Simulation summary

Compound, Space group, Case, Functional, Remark, Result
Ru2Si, Pnma, 0.2 at.% excess Ru, r2SCAN + transition-state theory with r2SCAN vibrations, this method missed its lab check on diffusion in compounds; a lower path may exist, "local Arrhenius slope at 300 °C, as an activation energy, of the net-transport (not tracer) diffusivity of Si in the b direction 3.58 eV; base-10 logarithm of the net-transport diffusion coefficient of silicon along [010], as distinct from its tracer value, in cm²/s at 100 °C -49.9; base-10 logarithm of the net-transport diffusion coefficient of silicon along [010], as distinct from its tracer value, in cm²/s at 300 °C -33.0; base-10 logarithm of the net-transport diffusion coefficient of silicon along [010], as distinct from its tracer value, in cm²/s at 400 °C -28.4; pre-exponential factor of the net-transport (non-tracer) diffusion coefficient of Si along the b axis 0.03 cm²/s; V_a of D_Si parallel to the b-axis (net-transport diffusivity, not tracer) 0.57 atomic volumes"
niobium disilicide, P6₂22, 0.2 atomic percent excess silicon, PBEsol + transition-state theory with r2SCAN vibrations, the same calculation in r2SCAN missed its lab check on diffusion in compounds; a lower path may exist, activation energy for net-transport (non-tracer) diffusion of Si along the c axis at 300 °C 2.79 eV; log10 of the mass-transport (non-tracer) diffusion coefficient of Si along the c axis in cm²/s at 100 °C -39.3; log10 of the mass-transport (non-tracer) diffusion coefficient of Si along the c axis in cm²/s at 300 °C -26.2; log10 of the mass-transport (non-tracer) diffusion coefficient of Si along the c axis in cm²/s at 400 °C -22.5
zirconium monosilicide, Cmcm, 0.2 atomic percent excess silicon, r2SCAN + transition-state theory with r2SCAN vibrations, this method missed its lab check on diffusion in compounds; a lower path may exist, "activation energy for net-transport (not tracer) diffusion of Si along the a axis at 300 °C 3.15 eV; lg D of Si parallel to a at 100 °C, mass-transport diffusivity rather than tracer diffusivity, D in cm² s⁻¹ -48.5; lg D of Si parallel to a at 300 °C, mass-transport diffusivity rather than tracer diffusivity, D in cm² s⁻¹ -33.7; lg D of Si parallel to a at 400 °C, mass-transport diffusivity rather than tracer diffusivity, D in cm² s⁻¹ -29.5; Arrhenius prefactor of the a-axis net-transport (non-tracer) diffusivity of Si 1e-06 cm²/s; activation volume ΔV* of the net-transport diffusion coefficient of Si along a (not the tracer coefficient) 1.04 atomic volumes"
YSi, Cmcm, stoichiometric crystal, RPBE + transition-state theory with r2SCAN vibrations, the same calculation in r2SCAN missed its lab check on diffusion in compounds; a lower path may exist, "activation energy for net-transport (not tracer) diffusion of Si along the a axis at 300 °C 4.15 eV; lg D of Si parallel to a at 100 °C, mass-transport diffusivity rather than tracer diffusivity, D in cm² s⁻¹ -56.0; lg D of Si parallel to a at 300 °C, mass-transport diffusivity rather than tracer diffusivity, D in cm² s⁻¹ -36.4; lg D of Si parallel to a at 400 °C, mass-transport diffusivity rather than tracer diffusivity, D in cm² s⁻¹ -31.0"
titanium disilicide, Cmcm, 0.2 atomic percent excess titanium, PBEsol + transition-state theory with r2SCAN vibrations, the same calculation in r2SCAN missed its lab check on diffusion in compounds; leaves out a mechanism that could be faster; a lower path may exist, activation energy for net-transport (non-tracer) diffusion of Si along the c axis at 300 °C 0.57 eV; log10 of the mass-transport (non-tracer) diffusion coefficient of Si along the c axis in cm²/s at 100 °C -11.6; log10 of the mass-transport (non-tracer) diffusion coefficient of Si along the c axis in cm²/s at 300 °C -9.0; log10 of the mass-transport (non-tracer) diffusion coefficient of Si along the c axis in cm²/s at 400 °C -8.2
ditantalum silicide, I4/mcm, 0.2 atomic percent excess silicon, RPBE + transition-state theory with r2SCAN vibrations, the same calculation in r2SCAN missed its lab check on diffusion in compounds; a lower path may exist, activation energy for net-transport (non-tracer) diffusion of Si along the c axis at 300 °C 4.28 eV; log10 of the mass-transport (non-tracer) diffusion coefficient of Si along the c axis in cm²/s at 100 °C -60.3; log10 of the mass-transport (non-tracer) diffusion coefficient of Si along the c axis in cm²/s at 300 °C -40.2; log10 of the mass-transport (non-tracer) diffusion coefficient of Si along the c axis in cm²/s at 400 °C -34.6
pentatitanium trisilicide, P6₃/mcm, 0.2 atomic percent excess silicon, PBEsol + transition-state theory with r2SCAN vibrations, the same calculation in r2SCAN missed its lab check on diffusion in compounds; a lower path may exist, activation energy for net-transport (non-tracer) diffusion of Si along the c axis at 300 °C 2.50 eV; log10 of the mass-transport (non-tracer) diffusion coefficient of Si along the c axis in cm²/s at 100 °C -36.0; log10 of the mass-transport (non-tracer) diffusion coefficient of Si along the c axis in cm²/s at 300 °C -24.3; log10 of the mass-transport (non-tracer) diffusion coefficient of Si along the c axis in cm²/s at 400 °C -21.0
dinickel silicide, Pnma, 0.2 atomic percent excess nickel, RPBE + transition-state theory with r2SCAN vibrations, the same calculation in r2SCAN missed its lab check on diffusion in compounds; a lower path may exist, "local Arrhenius slope at 300 °C, as an activation energy, of the net-transport (not tracer) diffusivity of Si in the b direction 1.35 eV; base-10 logarithm of the net-transport diffusion coefficient of silicon along [010], as distinct from its tracer value, in cm²/s at 100 °C -24.0; base-10 logarithm of the net-transport diffusion coefficient of silicon along [010], as distinct from its tracer value, in cm²/s at 300 °C -17.7; base-10 logarithm of the net-transport diffusion coefficient of silicon along [010], as distinct from its tracer value, in cm²/s at 400 °C -15.9"
calcium monosilicide, Cmcm, at stoichiometry, r2SCAN + transition-state theory with r2SCAN vibrations, this method missed its lab check on diffusion in compounds; a lower path may exist; uses lower magnetic states in which it wasn't relaxed, "local Arrhenius slope at 300 °C, as an activation energy, of the net-transport (not tracer) diffusivity of Si in the b direction 3.32 eV; base-10 logarithm of the net-transport diffusion coefficient of silicon along [010], as distinct from its tracer value, in cm²/s at 100 °C -43.9; base-10 logarithm of the net-transport diffusion coefficient of silicon along [010], as distinct from its tracer value, in cm²/s at 300 °C -28.2; base-10 logarithm of the net-transport diffusion coefficient of silicon along [010], as distinct from its tracer value, in cm²/s at 400 °C -23.8; pre-exponential factor of the net-transport (non-tracer) diffusion coefficient of Si along the b axis 10 cm²/s; V_a of D_Si parallel to the b-axis (net-transport diffusivity, not tracer) -0.04 atomic volumes"